Formula; Symmetry; Case; Method; Remark; Result
FeCo3Sn8; P422; -; PBEsol; -; E_form -0.1 eV/atom
Sc2SnSb; R-3m; -; LAK; -; "DOS within ~0.2 eV of EF 0.404 states/eV per atom; mean Fermi speed 5.941 10⁵ m/s"
CdIn2SiAs2P2; Fmm2; -; PBEsol; -; "hole conductivity effective mass (directional harmonic mean) 0.139 m0; Voigt–Reuss–Hill shear modulus 32.02 GPa; Young's modulus (Voigt–Reuss–Hill average) 82.85 GPa; highest zone-center phonon frequency of the computed cell 437.8 cm^-1; mixing energy relative to CdIn2SiAs4 and CdIn2SiP4 in the I-42m structure 6.097 meV per atom; Poisson's ratio (Voigt–Reuss–Hill average) 0.294"
Y3Sc2AlN6; P4/mmm; -; optB88-vdW; -; atomic volume 13 Å3/atom
Sc2CuGa3; P3m1; -; vdW-DF2; -; E_form -0.4 eV/atom
BeCuAgSnTe4; I-4; -; r2SCAN; -; atomic volume 29 Å3/atom
PbSnTe2; R3m; +2.4% uniaxial strain along [1-100], other dimensions held; CHGNet 0.3.0 (machine-learned potential); -; "total energy per atom referenced to zero strain -0.310 meV per atom; uniaxial normal stress (compression negative) 0.244 GPa"
Ru2IrSi3; P4/mmm; -; PET-OMat-S (machine-learned potential); -; E_form -0.5 eV/atom
KLaIn2I6; R3; -; PBEsol; -; atomic volume 46 Å3/atom
MgScPt2Ga2; P-3m1; -; r2SCAN; -; "crystallographic density Dx 9.948 g/cm³; mean NN distance 2.656 Å; lattice parameter a 4.365 Å; lattice parameter c 6.060 Å; average Mg-site bond length (14 nearest neighbors) 2.933 Å"
SnZn3TeSe3; Pm; -; PBEsol; -; E_form -0.4 eV/atom
YSi2TaSe8; I-4m2; -; r2SCAN; -; frequency of the lowest Γ-point optical mode (negative values denote imaginary frequencies) -48.18 cm^-1
Cu2ZnSnS4; I-42m; +2.25% uniaxial strain along [100], other dimensions held; r²SCAN+D3(BJ)-ATM; -; "total energy per atom referenced to zero strain 3.200 meV per atom; uniaxial normal stress (compression negative) 2.304 GPa"
Sr4IrAu; P4/mmm; -; r2SCAN; -; DOS within ~0.2 eV of EF 0.208 states/eV per atom
WSi3C4; Amm2; -1.5% biaxial strain in the (001) plane; r2SCAN; without LO-TO splitting; highest phonon wavenumber at q = 0 (without LO–TO splitting) 862 cm^-1
MgZn4SeTe4; Imm2; +2.4% uniaxial strain along [001], other dimensions held; PBEsol; without LO-TO splitting; highest phonon wavenumber at q = 0 (without LO–TO splitting) 293 cm^-1